Calculated properties

HfNbTi2C4 in Pmm2 by rev-vdW-DF2 => average volume per atom 11 Å³/atom
BaMg2S3 in Immm by GGA-PBEsol => average volume per atom 23 Å³/atom